Simulation summary

* elementary step Zn(C₂H₅)Cl* + * → Zn(C₂H₅)* + Cl* on Ru(0001): harmonic transition-state theory on rev-vdW-DF2 (remark: this method missed its lab check on barriers; no saddle, as the path falls straight to the products; a reactant or product has no intact minimum) log10 kb (s⁻¹ per site, unit coverages) at 300 °C 3.6
* H transfer from adsorbed NH₃ to adsorbed acac, giving Hacac* + NH₂*, on Cu(111), Hacac: acetylacetone (enol), acac: acetylacetonate: harmonic transition-state theory on RPBE//rev-vdW-DF2 log10 kb (s⁻¹ per site, unit coverages) at 300 °C 9.3
* BI* → B* + I* on Mo(110): harmonic transition-state theory on rev-vdW-DF2 (remark: this method missed its lab check on barriers; no saddle was found on the path) log10 kb (s⁻¹ per site, unit coverages) at 300 °C 4.8
* WBr₅* + Si* -> WBr₄* + SiBr* step on the Si-terminated tetragonal WSi₂(112) slab: harmonic transition-state theory on r2SCAN+rVV10//rev-vdW-DF2 (remark: the same calculation in rev-vdW-DF2 missed its lab check on barriers; the surface itself rearranges; further bonds break past the saddle) log10 kb (s⁻¹ per site, unit coverages) at 300 °C 5.8